Calculated properties

[r2SCAN+rVV10] a 4-layer stack of BN in Ab Bc Cb Bc stacking, sites lettered from the bottom, anions in capitals (remark: not checked against measurements): atom-averaged electrostatic potential of layer 2 minus that of layer 1 (counting from the bottom) = 142.1 mV, sheet density of electrons donated by layer 1 to layer 2 above = -3.29 ×10¹² cm⁻², atom-averaged electrostatic potential of layer 3 minus that of layer 2 (counting from the bottom) = 3.5 mV, sheet density of electrons donated by layer 2 to layer 3 above = 0.00 ×10¹² cm⁻², atom-averaged electrostatic potential of layer 4 minus that of layer 3 (counting from the bottom) = -25.8 mV, sheet density of electrons donated by layer 3 to layer 4 above = 0.17 ×10¹² cm⁻²
[rev-vdW-DF2 with spin-orbit coupling] a 5-layer stack of WS2 in AbA BcB CaC AcA BaB stacking, sites lettered from the bottom, anions in capitals (remark: not checked against measurements): atom-averaged electrostatic potential of layer 2 minus that of layer 1 (counting from the bottom) = -51.8 mV, atom-averaged electrostatic potential of layer 3 minus that of layer 2 (counting from the bottom) = -60.8 mV, atom-averaged electrostatic potential of layer 4 minus that of layer 3 (counting from the bottom) = -0.1 mV, atom-averaged electrostatic potential of layer 5 minus that of layer 4 (counting from the bottom) = 51.9 mV
[optB86b-vdW] 5-layer stack of WSe2 in AbA BcB CbC AcA CaC stacking, bottom-up stacking notation, uppercase anions (remark: not checked against measurements): atom-averaged electrostatic potential of layer 2 minus that of layer 1 (counting from the bottom) = -40.3 mV, atom-averaged electrostatic potential of layer 3 minus that of layer 2 (counting from the bottom) = 0.0 mV, atom-averaged electrostatic potential of layer 4 minus that of layer 3 (counting from the bottom) = 49.1 mV, atom-averaged electrostatic potential of layer 5 minus that of layer 4 (counting from the bottom) = -8.2 mV
[r2SCAN+rVV10] a 5-layer stack of MoS2 in AbA CaC BcB CaC AbA stacking, sites lettered from the bottom, anions in capitals (remark: not checked against measurements): atom-averaged electrostatic potential of layer 2 minus that of layer 1 (counting from the bottom) = 62.5 mV, sheet density of electrons donated by layer 1 to layer 2 above = -1.78 ×10¹² cm⁻², atom-averaged electrostatic potential of layer 3 minus that of layer 2 (counting from the bottom) = 55.7 mV, sheet density of electrons donated by layer 2 to layer 3 above = -1.79 ×10¹² cm⁻², atom-averaged electrostatic potential of layer 4 minus that of layer 3 (counting from the bottom) = -55.7 mV, sheet density of electrons donated by layer 3 to layer 4 above = 1.79 ×10¹² cm⁻²